Simulation summary

* α-cristobalite SiO2(101) with 4.9 single silanols per nm², reaction O-InMe2* + N2O → O-InMe(OMe)* + N2 (oxidant's insertion; following O-H* + InMe3 → O-InMe2* + CH4; the grafted In is bonded to one O and one OH of the surface), 1.63 nm² cell: rev-vdW-DF2//r2SCAN+rVV10 (remark: not checked against measurements) adsorption energy prior to reaction (negative values indicate binding) -0.21 eV, overall reaction energy ΔE (isolated reactants → isolated products) -2.45 eV, pre-desorption reaction energy E$_{rxn}$ (vs. separated reactants) -2.60 eV, volatile by-product desorption energy 0.15 eV
* Ge(111) surface with each topmost Ge atom bonded to one H atom, etch step (*Ge)GeH2Cl + HCl(g) → *GeH + GeH2Cl2(g) (HCl breaking the last Ge-Ge back bond), lateral cell size: 1.25 nm²: r2SCAN+rVV10 (remark: not checked against measurements) pre-reaction adsorption energy (negative = favorable) -0.25 eV, overall reaction energy (isolated reactants to isolated products) -0.03 eV, energy change on forming the adsorbed products from the separated reactants -0.25 eV, desorption energy E$_{des}$ of the volatile product 0.23 eV
* amorphous Al$_{2}$O$_{3}$ with a surface F coverage of 7.2 nm⁻², etch step *AlF2 + HF(g) → *AlF2-F + H (on 1 O) (HF splitting its H-F bond), site whose aluminum atom initially binds F, F, O and O at 1.65, 1.72, 1.79 and 1.82 Å respectively, in-plane cell area 1.11 nm²: RPBE//r2SCAN+rVV10 (remark: not checked against measurements; one patch of a glass that a learned potential made; one site of one small amorphous model; the surface is metastable, as it has a lower form) pre-reaction adsorption energy (negative = favorable) -0.62 eV, reaction energy from separated reactants to product -0.51 eV
* β-Si$_{3}$N$_{4}$(0001) with a mixed termination of 6.0 NH and 6.0 F per nm², etch step H(g) → H (on the site's own Si), with the surface's N-Si parted (the first reaction of H• near the Si-N back bond (to *NH) of (*N)2(*NH)SiF), lateral cell size: 1.50 nm²: HSE06-D3(BJ)//r2SCAN+rVV10 with a ωB97M-V cluster correction (remark: not checked against measurements) pre-reaction adsorption energy (negative = favorable) 0.00 eV, reaction energy from separated reactants to product 1.36 eV
* LaF$_{3}$(0001) slab, ligand transfer F* + SiBr(CH3)3 → Br* + SiF(CH3)3, which hands Br to a top La atom (originally bonded to 9 F), in-plane supercell area: 1.33 nm2: HSE06-D3(BJ)//r2SCAN+rVV10 (remark: not checked against measurements) pre-reaction adsorption energy, negative for a bound state -0.74 eV, overall reaction energy, separated reactants to separated products -0.73 eV, energy of the adsorbed product state with respect to the separated reactants -0.50 eV
* Si(110) surface with each topmost Si atom bonded to one H atom, etch step (*Si)(*SiH)2Si(OCH3) + HCl(g) → (*Si)(*SiH)SiCl(OCH3) + *SiH2 (HCl breaking the Si-Si chain bond), lateral cell size: 1.25 nm²: HSE06-D3(BJ)//r2SCAN+rVV10 with a CCSD(T) cluster correction (remark: not checked against measurements) pre-reaction adsorption energy (negative = favorable) -0.19 eV, reaction energy from separated reactants to product 0.28 eV
* TiN(111) capped by a complete NH layer occupying the next N layer's sites, reaction N-H* + SiCl4 → N-SiCl3* + HCl (first ligand exchange), 0.93 nm² simulation cell: RPBE//r2SCAN+rVV10 (remark: not checked against measurements) adsorption energy prior to reaction, negative for binding 0.23 eV, reaction energy ΔE, separated reactants → separated products 0.34 eV, overall reaction energy at the best site found, separated reactants to separated products 0.28 eV, pre-desorption reaction energy, from separated reactants to adsorbed products 0.34 eV, energy of desorption of the gaseous product 0.01 eV
* hydroxylated (0001) surface of wurtzite-type ZnO, bearing 5.6 bridging OH groups per square nanometre, reaction OH* + NH3 → NH2* + H2O (surface group's replacement), 1.08 nm² simulation cell: HSE06-D3(BJ)//r2SCAN+rVV10 (remark: not checked against measurements; the polar slab has an unscreened field) adsorption energy prior to reaction, negative for binding -1.18 eV